We ran r2SCAN+rVV10//rev-vdW-DF2 on CCHCHCHCC on N/Ir(111) at an N precoverage of 3.9 atoms/nm² (simulation cell of 1.03 nm² in the surface plane) (remark: the same calculation in rev-vdW-DF2 missed its lab check on clean surfaces) and found that its formation energy (against CH4(g) and H2(g)) is 7.94 eV and its change in adsorption energy from the clean surface (positive if weaker) is 1.01 eV.